First-principles data

Cu5PtSc6 (space group Cmmm, #65) by BLYP (remark: doubtful: it includes the strain energy of another functional's geometry) -> ΔEf -0.53 eV atom⁻¹
InCuSc (10-10) surface (space group P-62m, #189), slab thickness = 19.0 Å by r2SCAN (remark: doubtful) -> near-Fermi-level density of states (DOS, window half-width ≈ 0.2 eV) 0.464 states/eV per atom
La2Pt3As (space group Fmmm), P substituting for As, 1 in 6 by vdW-DF2 (remark: doubtful: it includes the strain energy of another functional's geometry) -> substitutional energy -0.45 eV
Sn2VS5Se (space group Cm, #8) by HSE06+D3(BJ) (remark: doubtful: it includes the strain energy of another functional's geometry) -> ΔEf -0.63 eV atom⁻¹
PdLaAs (11-20) surface (space group P63/mmc, #194), slab thickness = 4.4 Å by HSE06 -> calculated direct band gap 1.233 eV
Pt9Sc2Y (space group P4/mmm, #123), neutral Va_Sc defect, 24-atom cell, chemical potentials of the pure elements by TM (remark: doubtful: it includes the strain energy of another functional's geometry) -> E_form 5.84 eV
Co3Ti2Sc (1 1 0) surface (space group P4/mmm, #123), slab thickness = 8.4 Å by r²SCAN+rVV10 (remark: doubtful) -> near-Fermi-level density of states (DOS, window half-width ≈ 0.2 eV) 0.655 states/eV per atom, spin polarisation of the electronic states near the Fermi level -10.62 %, largest local magnetic moment (spin contribution) 1.257 μ_B
Co2EuP2 (space group I4/mmm, #139) by HISS -> net magnetization 1.75 μ_B/atom
Mn2FeNi (space group I-4m2), Co substituting for Mn (site 1 of 2), 1 in 16 by PBEsol (remark: doubtful: it relaxed to a cell whose proportions differ from the given one's by over 8%) -> substitutional energy 0.09 eV
monoclinic WZnO4, Ru_W defect, 1/4 substitution by HSE06 -> calculated electronic gap between occupied and empty levels 1.819 eV, net spin magnetic moment per cell 2 μ_B, largest local magnetic moment (spin contribution) 0.994 μ_B
TiPt3TeSe7 (space group Cm, #8), isolated sheet, N = 2 layers by r²SCAN+D3(BJ) -> cleavage energy 0.41 J m-2
SbAsTe3 (space group Pnma, #62) by HSE06+D3(BJ) -> calculated widest gap in the density of states around EF 0.789 eV, calculated electronic gap between occupied and empty levels 0.789 eV